First-principles data

Calculations on orthorhombic LiMnSe$_{2}$ [Pbcn, no. 60] with r2SCAN meta-GGA yield a density of 4.97 g/cm³, an energy above competing phases of 36 meV/atom, a cohesive energy of 3.46 eV/atom and a states at Fermi level of 0.22 per eV per atom.
Calculations on monoclinic N$_{6}$ScTa$_{3}$ [Cm, no. 8] with r2SCAN meta-GGA yield a density of 8.25 g/cm³, an energy above competing phases of 93 meV/atom and a cohesive energy of 7.03 eV/atom.
With r2SCAN meta-GGA, we obtain for monoclinic Ge$_{3}$Sn$_{7}$ [P2$_{1}$, no. 4] a density of 5.57 g/cm³, an energy above competing phases of 44 meV/atom, a cohesive energy of 3.40 eV/atom and a states at Fermi level of 0.01 per eV per atom.
Calculations on tetragonal O$_{4}$ReRu [P-42$_{1}$m, no. 113] with r2SCAN meta-GGA yield a density of 9.12 g/cm³, an energy above competing phases of 78 meV/atom, a cohesive energy of 5.60 eV/atom and a states at Fermi level of 0.32 per eV per atom.
With r2SCAN meta-GGA, we obtain for orthorhombic Ir$_{2}$O$_{6}$Ti [Pmn2$_{1}$, no. 31] a density of 9.21 g/cm³, an energy above competing phases of 31 meV/atom, a cohesive energy of 5.71 eV/atom and a states at Fermi level of 0.35 per eV per atom.
With r2SCAN meta-GGA, we obtain for trigonal GeIr$_{4}$Mn [P-3m1, no. 164] a density of 17.53 g/cm³, an energy above competing phases of 184 meV/atom, a cohesive energy of 6.03 eV/atom and a states at Fermi level of 0.54 per eV per atom.
Calculations on orthorhombic Mn$_{2}$PtRh [Pmmm, no. 47] with r2SCAN meta-GGA yield a density of 11.93 g/cm³, an energy above competing phases of 7 meV/atom, a cohesive energy of 4.99 eV/atom and a states at Fermi level of 0.85 per eV per atom.
Calculations on NiAlGe [F-43m] (no spin) with r2SCAN meta-GGA yield a density of 6.02 g/cm³, a cohesive energy of 4.46 eV/atom and a states at Fermi level of 0.332 per eV per atom.
With r²SCAN+rVV10, we obtain for triclinic BiMoO$_{5}$Sm [P-1, no. 2] a density of 7.45 g/cm³, an energy above competing phases of 126 meV/atom and a states at Fermi level of 0.05 per eV per atom.
Calculations on hexagonal FeIr$_{2}$Na$_{3}$O$_{9}$Sc$_{2}$ [P6$_{3}$/mmc, no. 194] with r2SCAN meta-GGA yield a density of 6.43 g/cm³, an energy above competing phases of 63 meV/atom, a cohesive energy of 5.36 eV/atom and a states at Fermi level of 0.00 per eV per atom.
Calculations on Au2ScRuO6 [Pn-3] with r2SCAN meta-GGA yield a density of 9.18 g/cm³, an energy above competing phases of 88 meV/atom, a cohesive energy of 4.73 eV/atom and a states at Fermi level of 0.30 per eV per atom.
With r2SCAN meta-GGA, we obtain for Cu2NiIn [C2/m] a density of 8.83 g/cm³, an energy above competing phases of 16 meV/atom, a cohesive energy of 3.81 eV/atom and a states at Fermi level of 0.37 per eV per atom.
With r²SCAN+U, we obtain for tetragonal O$_{4}$TaV [I4$_{1}$md, no. 109] a density of 7.38 g/cm³ and an energy above competing phases of -46 meV/atom.
With r²SCAN+rVV10, we obtain for orthorhombic F$_{7}$GaHf [Fddd, no. 70] a density of 5.79 g/cm³, an energy above competing phases of 20 meV/atom and a cohesive energy of 5.35 eV/atom.
Calculations on orthorhombic HLi$_{2}$Pd$_{2}$ [Cmce, no. 64] with DFT (PBEsol) yield a density of 6.86 g/cm³, an energy above competing phases of 27 meV/atom and a states at Fermi level of 0.23 per eV per atom.
With r²SCAN+rVV10, we obtain for orthorhombic LaMgO$_{4}$Y [Pnma, no. 62] a density of 4.88 g/cm³, an energy above competing phases of 81 meV/atom and a cohesive energy of 6.63 eV/atom.